Crystal, Symmetry, System, Method, Remark, Result
wurtzite-type AlN with calcium substituted on 4.17% and vanadium on 2.08% of the cation sites, -, "zero external stress, random alloy modelled by one Al45Ca2VN48 SQS", DFT (LDA), not checked against measurements, lattice parameter a 3.118 Å; cell parameter c 4.967 Å
"(010)-oriented β-Ga2O3 with a hydroxylated surface (terminal OH: 5.8 × 10¹⁴ cm⁻², bridging OH: 5.8 × 10¹⁴ cm⁻²)", -, surface Ga atom (bonded to 5 O; 1.9 Å below the surface's top heavy atom; one of 4 alike), PBEsol ΔSCF on r2SCAN+rVV10 geometries, "its lab check passed, but had no case like this; its calibration, in a metal, may not carry over", "EB(Ga 2p3/2) (E_vac = 0, calibrated to one experimental line) 1122.35 eV"
W5Si3, I4/mcm, "Si on W's site, the 4b W site", RPBE + dilute-defect thermodynamics, not checked against measurements, "low-T effective defect formation energy, E_f^eff, for the on-stoichiometry crystal 1.51 eV"
the reaction Rh(acac)(cod)* → Rh(cod)* + acac* on Rh(111) precovered with 10.2 H per nm², -, "1.57 nm² cell, acac: acetylacetonate, cod: 1,5-cyclooctadiene", optB88-vdW//rev-vdW-DF2, the same calculation in rev-vdW-DF2 missed its lab check on clean surfaces' barriers; any barrier to entering the layer is left out; DFT didn't follow the whole path, TS energy vs. gas-phase reactant -2.03 eV
Al⁺ + I + 2e⁻ channel of gas-phase AlI electron ionization, -, -, r2SCAN-D4//ωB97X-D3(BJ), not checked against measurements, thermochemical reaction threshold ΔE(0 K) 9.82 eV
"InP (001) (clean, 2x4 mixed-dimer reconstruction)", -, "neutral Si atom on In's site, in-plane supercell area 2.77 nm²", rev-vdW-DF2//r2SCAN+rVV10, r2SCAN+rVV10 missed its lab check, "total-energy difference E_surface layer − E_6th layer 0.28 eV; segregation energy from the sixth atomic layer to the second atomic layer (a fourfold site next to one cation) (negative if favourable) -0.21 eV; segregation energy from the sixth atomic layer to the second atomic layer (a fourfold site next to two cations) (negative if favourable) -0.06 eV; segregation energy from the sixth atomic layer to the second atomic layer (a threefold site next to one cation) (negative if favourable) 0.12 eV; segregation energy from the sixth to the fourth atomic layer, negative if favourable -0.38 eV"
dissociation of an isolated SiH2Cl2 molecule into SiHCl2 and H⁻ upon capture of a free electron, -, -, r2SCAN-D4//ωB97X-D3(BJ), not checked against measurements, thermochemical reaction threshold ΔE(0 K) 2.99 eV
Ga substituting for Sn in free-standing monolayer 1T-SnSe2, -, -, dielectric-dependent range-separated hybrid r2SCAN, one charge is never the lowest in HSE06 (negative U); such values missed their lab check, (0/+) defect level above the top of the valence band 1.33 eV; (0/+) defect level below the bottom of the conduction band 1.03 eV; ε(+1/0) − E_vac -5.71 eV; (−/0) defect level above the top of the valence band 0.95 eV; (−/0) defect level below the bottom of the conduction band 1.41 eV; ε(0/-1) − E_vac -6.10 eV
isolated neutral Ar–Ar atom pair, -, "lowest state found, referenced to the free atoms", scalar-relativistic ωB97M-V, the same calculation in r2SCAN missed its lab check on noble gases' repulsion below 80 eV, interaction energy at a separation of 2.8 Å 0.229 eV; interaction energy at a separation of 3 Å 0.091 eV; interaction energy at a separation of 3.25 Å 0.020 eV
zinc-blende SiGe, F-43m, "interstitial H next to interstitial O, an ordered alloy, charge 0, spin 1/2, about Cs symmetry, nucleus: Ge with 3 Si at 2.38 to 2.39 Å and 1 O at 2.60 Å, with the most spin", hybrid DFT (HSE06), this charge is never the stable one; the isotropic part lacks core polarization, ⁷³Ge Fermi contact hyperfine interaction -121 MHz; uniaxial part (A∥ − A_iso)/2 of the Ge-73 hyperfine tensor -23.1 MHz
a-GaZnO (Ga:Zn = 1:2), -, "O atom (neighbours Ga at 1.79 Å (which has 3 O), Zn at 1.94 Å (4 O), Zn at 1.96 Å (4 O); 3.13 Å from the defect) at an O vacancy (charge +1; the missing O was bonded to 1 Ga and 2 Zn; nearest metals Ga at 1.9 Å, Zn at 2.2 Å, Zn at 2.3 Å, Zn at 3.3 Å and Zn at 3.4 Å)", HSE06 on r2SCAN geometries, not checked against measurements; a learned potential made the glass; this form is never the stable one in HSE06, oxygen-17 isotropic hyperfine coupling (HFC) -39.9 MHz; ¹⁷O hyperfine coupling Axx (smallest-magnitude principal value) -30.5 MHz; intermediate-magnitude principal component of the oxygen-17 hyperfine interaction -31.1 MHz; principal ¹⁷O hyperfine coupling constant of largest magnitude -58.1 MHz
CHCN* on Cu(111), -, -, r2SCAN+rVV10//rev-vdW-DF2, the same calculation in rev-vdW-DF2 missed its lab check, "energy of formation from CH4(g), NH3(g) and H2(g) 4.54 eV"